When a substitutional Se impurity at the O site (SeO) in β-Ga2O3 (C2/m) (oxygen site having 3 gallium neighbours, mean distance 1.91 Å, excess of spin-up over spin-down worth 1 μB at charge +3 and 0 μB at charge +2) is calculated with HISS (remark: one charge is never the lowest (negative U); the host also self-traps holes; such values missed their lab check), the vertical transition energy for radiative hole capture, initial charge state +2 is 0.10 eV and the vertical absorption energy for exciting a valence band electron to the defect at charge +3 is 2.58 eV. We ran r²SCAN on Ca on Si's site in Mo3Si (Pm-3n) (rich limits set by the pure elements or spontaneous vacancies, ignoring other compounds) (remark: not checked against measurements) and found that its Ca impurity formation energy in the Mo-rich limit, referenced to bulk Ca is 4.00 eV and its Ca impurity formation energy in the Si-rich limit, referenced to bulk Ca is 5.32 eV. We ran r²SCAN on an interstitial Cd atom in porous organosilicate glass (SiCOH) with two methyls per three Si atoms (in the 0 charge state, mean over the most stable site of each cell) (remark: the glass is a bond-switching model) and found that its Bader charge of Cd is 0.07 e and its total spin moment M_tot is 0.0 μB. When a substitutional Hf impurity at the Ge site complexed with the Ge vacancy (HfGe–VGe) in quartz-type GeO2 (charge -1, spin 1/2, about C1 symmetry, nucleus: O with 1 O at 1.31 Å and 1 Ge at 1.85 Å, 1.31 Å from the atom with the most spin) is calculated with r²SCAN on HSE06 geometries (remark: in a test radical the isotropic part was over 25% off the all-electron value), the isotropic ¹⁷O hyperfine constant A_iso is -42.5 MHz and the uniaxial hyperfine constant b of the oxygen-17 nucleus (A∥ = a + 2b) is -56.6 MHz. We ran r²SCAN+rVV10 on a loss peak (mostly the scissor of NH2 bonded to Si) in the infrared difference spectrum (after less before, reacting groups only, field normal to the surface, 20 cm-1 line width) of the step N-H* + SiPh(OMe)3 → N-SiPh(OMe)2* + MeOH on β-Si3N4(0001) with 6.0 NH2 and 6.0 NH per nm² (1.5 nm² cell) (remark: not checked against measurements; the product may have lower forms) and found that its IR intensity loss per cell (equivalent single line of the same peak height) is 70 km/mol. When H2F3⁻-mediated Si–N bond breaking in the Si(NH2)(OH)2-NHSiH3 cluster model of silicon nitride in water (3 added explicit waters, c(etchant) = 1 mol/L, along the associative path) is calculated with ωB97M-V/SMD//B3LYP-D4 (remark: this method missed its lab check), the electronic energy ΔE of the product complex referenced to the free reactants is -159.6 kJ mol⁻¹. We ran HSE on a substitutional Mn impurity at the Al site (MnAl) in Al7 B1 N8 (Cm) (atomically ordered alloy, substitution at the 4b Wyckoff site, 4 neighbouring N atoms, average site–N distance 1.90 Å) (remark: this method missed its lab check on levels) and found that its emission FWHM at 300 K for electron capture in charge state 0 is 0.68 eV. When a Si dangling bond (backed by three O) with added H near the interface of SiO2 on Si(001) under 1.5% biaxial compression (3.3 angstroms inside the SiO2 (amorphous) from interface 2) is calculated with HISS (remark: one site in one model; a lower structure may be missing; the same calculation in HSE06 missed its lab check), the passivation reaction energy referenced to molecular H2 (EF at Si mid-gap, negative = exothermic) is -2.06 eV. We ran PBE0-D3(BJ) on r²SCAN+rVV10 geometries on the reaction Si-C + H2S → Si-SH + H-C of one molecule with one Si-C bond in hydrogen-free a-SiOC containing 9 at.% carbon (Si42C10O64 cell) (local geometry of one 2.05 Å bond selected for an energetically low transition state: target Si linked to 2 O and 2 C, outgoing C to 4 Si with back bonds at 100°, 101° and 113° to the reacting bond) (remark: the same calculation in r2SCAN+rVV10 missed its lab check on reaction energies; the glass is a bond-switching model) and found that its reaction energy relative to the gas-phase molecule and the pristine glass (negative = exothermic) is 0.08 eV. When an O atom (bonded to 3 In and 1 Zn; 2.88 Å from the defect) at interstitial H (charge -1; as a hydroxyl; nearest metals In at 2.4 Å, Zn at 2.5 Å, In at 2.7 Å, In at 2.9 Å and In at 2.9 Å) in amorphous In-Zn oxide (In:Zn = 5:1) is calculated with HSE06 on r²SCAN geometries (remark: such values missed their lab check; a learned potential made the glass; it may ionize in a larger cell; metals trap two of the electrons, and in HSE06 such forms are almost never as stable as charge +1), the ¹⁷O C_Q is -3.04 MHz. We ran a collision-limit estimate on ωB97M(2)//PBE0-D3(BJ) on the gas-phase reaction VO(OiPr)3 → VO(OiPr)2 + OiPr (remark: not checked against measurements) and found that its upper-bound log10 k(p→∞) at 200 °C, with k in s⁻¹ is -21.3, its upper-bound log10 k(p→∞) at 300 °C, with k in s⁻¹ is -13.8 and its upper-bound log10 k(p→∞) at 400 °C, with k in s⁻¹ is -8.5. We ran LDA on PBEsol geometries on randomly placed Pt vacancies in PtAl2 (Fm-3m) (5.8 per 100 lattice sites, or 17% of the Pt sites) and found that its N(EF) is 0.40 states/(eV atom). We ran r²SCAN ΔSCF on r²SCAN+rVV10 geometries on a surface Ir atom (bonded to 9 Ir, and to N of the adsorbate; 0.1 Å above the adsorbate-free surface's top heavy atom) beside intact adsorbed HNEtMe on clean Ir(111) (surface coverage 0.98 nm⁻²) (remark: its lab check passed, but had no case like this) and found that its Ir 4f7/2 binding energy (referenced to the Fermi level, calibrated to one measured line) is 60.67 eV, its ΔEB(Ir 4f7/2) relative to the substrate line is -0.13 eV, its initial-state Ir 4f7/2 chemical shift referenced to the substrate signal is -0.23 eV and its ΔBE_final(Ir 4f7/2) vs. substrate peak is 0.10 eV. We ran HSE06 ΔSCF on r²SCAN+rVV10 geometries on a surface N atom (bonded to 3 Al, and to Pt of the adsorbate; 0.1 Å above the adsorbate-free surface's top heavy atom; one of 2 alike) beside adsorbed Pt(MeCp)Me3 (with a ligand detached from its metal) on bare AlN (10-10) substrate (surface coverage 1.08 nm⁻²) (remark: its lab check passed, but had no case like this; partly dissociated, with a bond stretched by over 18%) and found that its ΔEB(N 1s) relative to the substrate line is -0.22 eV. We ran optB88-vdW//rev-vdW-DF2 on NH3* on PhEt-covered Mo(321) (1.2 PhEt nm⁻²) (1.67 nm² cell, PhEt: ethylbenzene) (remark: the same calculation in rev-vdW-DF2 missed its lab check on clean surfaces; the clean surface's cell may differ in width) and found that its ΔΔE_ads vs. clean surface (positive = weaker binding) is 0.16 eV. We ran TASK on r²SCAN geometries on CdTe (F-43m) with Cu on 3.12% of the Cd sites (4.5×10²⁰ cm⁻³) (periodic array of neutral dopants, at the undoped r2SCAN+rVV10 lattice, no spin-orbit coupling) (remark: not checked against measurements) and found that its Fermi level depth below the valence band maximum (undoped host, rigid-band approximation, same hole concentration) is 0.127 eV and its rigid-band density of states at the Fermi level of the undoped host at the same hole concentration is 5.4e+21 per eV per cm³. We ran HSE06-D3(BJ)//r²SCAN+rVV10 on the reaction O-H* + ZnEt2 → O-ZnEt* + C2H6 (first ligand exchange) on GaN(0001) with 0.75 ML OH and 0.25 ML H2O on the uppermost Ga atoms (ML per top Ga) (A = 1.05 nm² per surface cell) (remark: not checked against measurements; other bonds change too; the polar slab has an unscreened field) and found that its E_rxn (separated products vs. separated reactants) is -2.45 eV, its reaction energy ΔE, separated reactants → adsorbed products (before desorption) is -2.69 eV and its desorption energy of the gaseous product is 0.24 eV. We ran optB88-vdW//rev-vdW-DF2 on the reaction Rh(MeCp)(chd)* + H* → Rh(chd)* + MeCpH* on Rh(211) precovered with 11.2 H per nm² (1.78 nm² cell, MeCpH: 1-methylcyclopentadiene, chd: 1,3-cyclohexadiene) (remark: the same calculation in rev-vdW-DF2 missed its lab check on clean surfaces' barriers; the clean surface's value is doubtful; the barrier may be too low, as DFT didn't follow the whole path; only an estimate, as no saddle converged; the clean surface's cell may differ in width) and found that its change in apparent activation energy relative to the clean surface, both measured from the gas phase is 1.06 eV. We ran r²SCAN+rVV10 on a surface O atom (bonded to H, and to C of the adsorbate; donating an H bond to O; 0.7 Å above the adsorbate-free surface's top heavy atom) beside reacted hexafluoroacetylacetone (enol) (turned into C5H3F6O3 (with OH from the slab, on Ge)) on OH/H-terminated Ge(100)-(2×1) (one of each per dimer, all OH on the same side of the dimer row) (surface coverage 0.78 nm⁻²) (remark: other products may be lower) and found that its d(O–H) is 0.99 Å, its O(surface)-C(adsorbate) bond distance is 1.38 Å and its H···acceptor distance of the hydrogen bond donated to O is 1.67 Å. When a Si atom (bonded to Cl and Si, and to Al of the surface) of intact adsorbed Si2Cl6 on clean Al(111) (surface coverage 0.91 nm⁻²) is calculated with r²SCAN ΔSCF on r²SCAN+rVV10 geometries (remark: its lab check passed, but had no case like this; partly dissociated, with a bond stretched by over 18%; at best metastable, as a reacted form is lower), the Si 2p3/2 binding energy (referenced to the Fermi level, calibrated to one measured line) is 101.06 eV. When an In atom (bonded to 5 O; to 6 O without the defect; 3.38 Å from the defect) at interstitial H (charge -1; as a hydroxyl; nearest metals Ga at 2.5 Å, In at 2.7 Å, Ga at 3.1 Å, In at 3.2 Å and Ga at 3.2 Å) in indium gallium oxide (amorphous, 1 In per 2 Ga) is calculated with r²SCAN (remark: not checked against measurements; a learned potential made the glass; the structure isn't a minimum in HSE06; metals trap two of the electrons, and in HSE06 such forms are almost never as stable as charge +1; includes a lasting rearrangement of the glass; without the cell's charged background, about 0.2 eV higher per unit of positive charge; with the core hole its sign may differ), the initial-state In 1s core-level binding energy shift relative to the In average in the defect-free film is 0.09 eV and the initial-state In 1s core-level shift (CLS) from the same atom's binding energy in the pristine structure is 0.28 eV. When the 10 O atoms (those within 4 Å of the defect) at an O vacancy (charge 0; the missing O was bonded to 4 In; nearest metals In at 1.7 Å, In at 2.0 Å, In at 2.5 Å, In at 2.9 Å and Zn at 3.7 Å) in amorphous In-Ga-Zn oxide (In:Ga:Zn = 10:1:1) is calculated with r²SCAN (remark: not checked against measurements; a learned potential made the glass), the initial-state contribution to the mean oxygen 1s binding-energy shift from the same atoms in the absence of the defect is 0.04 eV. When the reaction Co(tmeda)Cl2* → Co(CH3N(CH2)CH2CH2N(CH3)CH3)Cl2* + H* on Co/Si-terminated CoSi(100) precovered with 2.6 N(CH3)2 per nm² (1.56 nm² cell, tmeda: tetramethylethylenediamine) is calculated with optB88-vdW//rev-vdW-DF2 (remark: the same calculation in rev-vdW-DF2 missed its lab check on clean surfaces' barriers; the barrier may be far too high, as the path may not begin at the reactant's lowest pose; the clean surface was searched harder than the layer; it binds differently on the clean surface), the change in apparent activation energy relative to the clean surface, both measured from the gas phase is 1.74 eV. When gaseous SiCpF3 (name: (cyclopentadienyl)trifluorosilane) is calculated with G0W0@ωB97X-D3(BJ)//ωB97X-D3(BJ), the binding energy of occupied level 13, counted from the highest, with levels of like energy grouped is 18.1 eV, the binding energy of occupied level 14, counted from the highest, with levels of like energy grouped is 18.4 eV, the binding energy of occupied level 15, counted from the highest, with levels of like energy grouped is 18.8 eV and the binding energy of occupied level 16, counted from the highest, with levels of like energy grouped is 20.0 eV. We ran HSE06 on r²SCAN geometries on a Zn atom (bonded to 5 O; to 4 O without the defect; 3.83 Å from the defect) at an O vacancy holding one H (charge -1; as H on metal; the missing O was bonded to 3 Ga; nearest metals Ga at 1.8 Å, Ga at 1.8 Å, Ga at 2.5 Å, Ga at 3.4 Å and Ga at 3.7 Å) in gallium zinc oxide (amorphous, 5 Ga per 1 Zn) (remark: such values missed their lab check; a learned potential made the glass; metals trap two of the electrons) and found that its ⁶⁷Zn quadrupolar coupling constant C_Q is 18.3 MHz. We ran PBEsol on rescaled r²SCAN geometries on interstitial Br in Al3Sc (Pm-3m) (most stable site, Br takes a site of Al and pushes that atom out, Br next to 9 Al and 4 Sc, host Al displaced off the lattice sites, Br taken from Br2 gas) (remark: not checked against measurements) and found that its solution energy without ZPE correction is 4.08 eV and its E_sol incl. r2SCAN ZPE is 4.09 eV. We ran r²SCAN+rVV10//rev-vdW-DF2 on the reaction Ni(iPr-amd)2* → Ni(iPr-amd)* + iPr-amd* on Al-terminated NiAl(100) (iPr-amd: N,N'-diisopropylacetamidinate) (remark: this method puts whole depositions too far uphill; an adsorbed state has a lower form, perhaps behind a barrier) and found that its reaction energy with each species adsorbed separately is -6.16 eV. We ran rev-vdW-DF2 on AlH2(N(CH3)3) on the Al/Ru-terminated RuAl(110) surface and found that its q_ads (Bader) is 0.95 e, its ΔΦ (after minus before adsorption) at one adsorbate per 1.01 nm² is -2.21 eV and its highest harmonic wavenumber of the adsorbate is 3045 cm⁻¹. We ran rev-vdW-DF2 on solid Fe(C7H8BO2)(C5H5) (C7H8BO2 has SMILES c1cc[c-](B2OCCO2)c1) (molecular solid, space group P212121, 4 formula units in the primitive cell) and found that its mean r(Fe–C) is 2.037 Å, its closest intermolecular B···H contact is 2.82 Å, its closest intermolecular C···H contact is 2.69 Å, its shortest H···H contact between neighboring molecules is 2.13 Å and its closest intermolecular Fe···C contact is 4.31 Å. When the reaction Cu* + H(Me2amd)(g) → Cu(Me2amd)* + H* (on O) (Me2amd = N,N'-dimethylacetamidinate) at a top Cu atom (originally bonded to 3 O) on adsorbate-free CuO(111) (surface area of 1.39 nm² per cell) is calculated with rev-vdW-DF2//r²SCAN+rVV10 (remark: not checked against measurements; its electronic state is in doubt; r2SCAN+rVV10 distorts this crystal's cell), the ligand-uptake reaction energy is -1.77 eV. We ran rev-vdW-DF2 on adsorbed SiH2Cl2 on the silicon-terminated (10-12) surface of NbSi2 already bearing 3.9 N(CH3)2 per square nanometer (in-plane cell area 1.53 nm²) (remark: this method missed its lab check on clean surfaces; an adsorbed state may be short-lived; it may split as it lands) and found that its ΔE_ads (negative for stable adsorption) is -0.36 eV. When an O atom (bonded to 2 Ga and 2 Zn; to 2 Ga and 1 Zn without the defect; 3.39 Å from the defect) at an O vacancy holding one H (charge -1; as H on metal; the missing O was bonded to 2 Ga and 1 Zn; nearest metals Ga at 1.2 Å, Ga at 1.8 Å, Zn at 2.1 Å, Ga at 3.4 Å and Ga at 3.7 Å) in gallium zinc oxide (amorphous, 1 Ga per 1 Zn) is calculated with r²SCAN (remark: such values missed their lab check; a learned potential made the glass; metals trap two of the electrons), the ¹⁷O C_Q is 3.06 MHz and the η (EFG) is 0.79.